First-principles data

Calculations on C15 ZrV2 (space group Fd-3m) with vdW-DF2 yield a formation energy per atom of 0.04 eV per atom. Calculations on ZnCdGa2O5 (space group R3m) (1 + 1 superlattice) with MACE-MPA-0 (machine-learned potential) yield a formation energy per atom of -1.64 eV per atom. Calculations on FeCoNi$_{3}$ (space group #160) with PBEsol yield a formation energy per atom of 0.00 eV per atom. Calculations on Nb$_{2}$B$_{3}$ (space group #63) with RPA@r2SCAN (remark: doubtful: it includes the strain energy of another functional's geometry) yield a formation energy per atom of -0.80 eV per atom. With HSE06, we obtain for ordered Ti$_{3}$Te$_{0.5}$S$_{0.5}$ (space group #38) (m/n superlattice, m = 1, n = 1) a formation energy per atom of -0.63 eV per atom. With r²SCAN, we obtain for Ta4ReWMn2 (space group Pmm2) a formation energy per atom of -0.18 eV per atom. Calculations on TiCrAu$_{10}$ (space group #51) (m/n superlattice, m = 2, n = 2) with PET-OMat-S (machine-learned potential) yield a formation energy per atom of -0.10 eV per atom. Calculations on ScGaGeTe (space group #10) (m/n superlattice, m = 1, n = 1) with GAM (remark: doubtful: it includes the strain energy of another functional's geometry) yield a formation energy per atom of -0.05 eV per atom. Calculations on Ag$_{2}$AuIn (space group #156) with LDA yield a formation energy per atom of -0.01 eV per atom. Calculations on Pb$_{4}$Cd$_{2}$Se$_{3}$S$_{3}$ (space group #59) (m/n superlattice, m = 2, n = 2) with LDA (remark: doubtful: it includes the strain energy of another functional's geometry) yield a formation energy per atom of -0.59 eV per atom. With rSCAN, we obtain for HP3-silicon disulfide a formation energy per atom of -0.75 eV per atom. In experiments on SiS2 (Ibam), the formation enthalpy is -250.6 kJ/mol (298 K). Calculations on ZnSiSbAs (space group #7) (m/n superlattice, m = 2, n = 2) with r²SCAN yield a formation energy per atom of -0.12 eV per atom. Calculations on YCu$_{2}$Ni$_{2}$In (space group #115) (m/n superlattice, m = 2, n = 2) with r²SCAN yield a formation energy per atom of -0.32 eV per atom. Calculations on MoS$_{2}$ (molybdenum disulphide) (space group #166) with r²SCAN (remark: doubtful: it includes the strain energy of another functional's geometry) yield a formation energy per atom of -0.69 eV per atom. When MoS2 (P63/mmc) is measured, the formation enthalpy is -276.1 kJ/mol (single crystal, 298 K). Calculations on PbGe$_{3}$C (space group #44) with SevenNet-l3i5 (machine-learned potential) yield a formation energy per atom of 0.36 eV per atom. Calculations on cubic perovskite BaNbO$_{3}$ (space group #221) with PBEsol yield a formation energy per atom of -2.97 eV per atom. With MS2, we obtain for In$_{3}$Ga$_{3}$P$_{4}$As$_{2}$ (space group #21) (m/n superlattice, m = 1, n = 1) (remark: doubtful: it includes the strain energy of another functional's geometry) a formation energy per atom of -0.29 eV per atom. Calculations on In$_{2}$Ga$_{2}$P$_{2}$AsSb (space group #5) (m/n superlattice, m = 1, n = 1) with LDA (remark: doubtful: it includes the strain energy of another functional's geometry) yield a formation energy per atom of -0.20 eV per atom. With HSE06, we obtain for CoIrNiPtCu$_{6}$ (space group #6) (m/n superlattice, m = 1, n = 1) (remark: doubtful: it includes the strain energy of another functional's geometry) a formation energy per atom of -0.03 eV per atom. Calculations on TiNb$_{2}$Cd (space group #131) with SevenNet-l3i5 (machine-learned potential) yield a formation energy per atom of 0.09 eV per atom. Calculations on Cr2Ir2CoNi (space group Pm) (1 + 1 superlattice) with PBEsol yield a formation energy per atom of -0.14 eV per atom. With PBEsol, we obtain for AgCuAuInBi$_{2}$ (space group #6) (m/n superlattice, m = 2, n = 2) a formation energy per atom of 0.04 eV per atom. Calculations on W$_{2}$Co$_{5}$Ir$_{5}$ (space group #51) (m/n superlattice, m = 2, n = 2) with PBEsol yield a formation energy per atom of -0.07 eV per atom. Calculations on Ba$_{2}$La$_{4}$FeCo (space group #160) (m/n superlattice, m = 1, n = 1) with LDA (remark: doubtful: it includes the strain energy of another functional's geometry) yield a formation energy per atom of 0.05 eV per atom. With PBEsol, we obtain for ZrNb2N (space group P4/nmm) a formation energy per atom of -0.92 eV per atom. Calculations on Ti2C (space group P-3m1) with RPA@r2SCAN yield a formation energy per atom of -0.64 eV per atom. Calculations on Ba$_{2}$Au$_{2}$GaSn (space group #26) (m/n superlattice, m = 1, n = 1) with r2SCAN+SOC (remark: doubtful: it includes the strain energy of another functional's geometry) yield a formation energy per atom of -0.70 eV per atom. Calculations on Sc2VPO8 (space group I-4m2) (1 + 1 superlattice) with PBEsol yield a formation energy per atom of -2.99 eV per atom. Calculations on Sc4CuAuZnAl (space group P3m1) (3 + 3 superlattice) with MACE-MPA-0 (machine-learned potential) yield a formation energy per atom of -0.46 eV per atom. With PBEsol, we obtain for CoPdSi$_{2}$ (space group #4) a formation energy per atom of -0.52 eV per atom. With LDA, we obtain for Bi2O3 (space group P-3m1) (remark: doubtful: it includes the strain energy of another functional's geometry) a formation energy per atom of -1.39 eV per atom. Experimentally, Bi2O3 (monoclinic, P21/c) has a formation enthalpy of -574 kJ/mol (298 K). With HSE06+D3(BJ), we obtain for 6R-tantalum(IV) sulfide (space group #160) a formation energy per atom of -1.28 eV per atom. Experimentally, TaS2 (phase not stated) has a formation enthalpy of -84.6 kcal/mol (298 K).